Simulation summary

compound  space group  functional  result
tavorite lithium iron hydroxyphosphate  -  r2SCAN+U  average Bader charge of Li 0.91 e; average Bader charge of Fe 2.04 e; average Bader charge of H 0.61 e; average Bader charge of P 3.88 e; average Bader charge of O -1.49 e
MgVB4  P6/mmm, no. 191  r2SCAN  average Bader charge of Mg 1.67 e; average Bader charge of V 1.37 e; average Bader charge of B -0.76 e
Rb2TlI3  C2/m, no. 12  r2SCAN+rVV10  average Bader charge of Rb 0.82 e; average Bader charge of Tl 0.61 e; average Bader charge of I -0.75 e
CsPa2S5  Immm, no. 71  r2SCAN+rVV10  average Bader charge of Cs 0.80 e; average Bader charge of Pa 2.30 e; average Bader charge of S -1.08 e
C14H16N6O2  Cc, no. 9  r2SCAN+rVV10  average Bader charge of C 0.37 e; average Bader charge of H 0.13 e; average Bader charge of O -0.98 e; average Bader charge of N -0.87 e
MnAmOTe2  C2/m, no. 12  r2SCAN  average Bader charge of Mn 1.08 e; average Bader charge of Am 1.71 e; average Bader charge of O -1.32 e; average Bader charge of Te -0.74 e
RbScSnBr6  P312, no. 149  r2SCAN+rVV10  average Bader charge of Rb 0.86 e; average Bader charge of Sc 1.93 e; average Bader charge of Sn 1.22 e; average Bader charge of Br -0.67 e
Ca8AuSb5  I-4, no. 82  r2SCAN+rVV10  average Bader charge of Ca 1.39 e; average Bader charge of Au -1.17 e; average Bader charge of Sb -1.99 e
C32H37BrO5  P1, no. 1  r2SCAN+rVV10  average Bader charge of C 0.14 e; average Bader charge of H 0.03 e; average Bader charge of O -1.15 e; average Bader charge of Br -0.08 e
Zr3IrPd  Cmcm, no. 63  r2SCAN  average Bader charge of Zr 1.21 e; average Bader charge of Ir -2.11 e; average Bader charge of Pd -1.29 e
C7H4BrN3O2  P21/c  r2SCAN+rVV10  average Bader charge of C 0.29 e; average Bader charge of H 0.32 e; average Bader charge of O -0.51 e; average Bader charge of N -0.76 e; average Bader charge of Br -0.01 e
Ni3Pd2Pt3  Pmmm, no. 47  r2SCAN  average Bader charge of Ni 0.40 e; average Bader charge of Pd -0.06 e; average Bader charge of Pt -0.36 e
Nb4InB2As  P-6m2, no. 187  r2SCAN  average Bader charge of Nb 1.23 e; average Bader charge of In -0.54 e; average Bader charge of B -1.64 e; average Bader charge of As -1.10 e
YMnO3 (YMO)  P6_3cm, no. 185  r2SCAN+U  average Bader charge of Y 2.24 e; average Bader charge of Mn 1.79 e; average Bader charge of O -1.35 e
BaRh2IrGa4  R-3m, no. 166  r2SCAN  average Bader charge of Ba 1.18 e; average Bader charge of Rh -0.81 e; average Bader charge of Ir -0.96 e; average Bader charge of Ga 0.35 e
Rb3IrH6  Fm-3m, no. 225  r2SCAN  average Bader charge of Rb 0.80 e; average Bader charge of Ir 0.13 e; average Bader charge of H -0.42 e
K4HCl3  Cmmm, no. 65  r2SCAN+rVV10  average Bader charge of K 0.83 e; average Bader charge of H -0.79 e; average Bader charge of Cl -0.85 e
C4H5AgN4O3  P2_1, no. 4  r2SCAN+rVV10  average Bader charge of Ag 0.64 e; average Bader charge of C 0.69 e; average Bader charge of O -0.58 e; average Bader charge of N -0.76 e; average Bader charge of H 0.28 e
Sc6Ge2AsSe3  C2/m, no. 12  r2SCAN  average Bader charge of Sc 1.64 e; average Bader charge of Ge -1.89 e; average Bader charge of As -1.77 e; average Bader charge of Se -1.43 e
Sr2CuO2(CO3)  I4/m  r2SCAN  average Bader charge of Sr 1.63 e; average Bader charge of Cu 1.08 e; average Bader charge of C 2.36 e; average Bader charge of O -1.34 e
SrThAs2  R-3m, no. 166  r2SCAN+rVV10  average Bader charge of Sr 1.43 e; average Bader charge of Th 2.03 e; average Bader charge of As -1.73 e
NbV3Mo4  P4/mmm, no. 123  r2SCAN  average Bader charge of Nb 0.49 e; average Bader charge of V 0.66 e; average Bader charge of Mo -0.62 e
La2RuAu  P2/m, no. 10  r2SCAN  average Bader charge of La 1.29 e; average Bader charge of Ru -1.40 e; average Bader charge of Au -1.18 e
C20H6F10N2  P-1, no. 2  r2SCAN+rVV10  average Bader charge of C 0.44 e; average Bader charge of H 0.08 e; average Bader charge of N -1.27 e; average Bader charge of F -0.67 e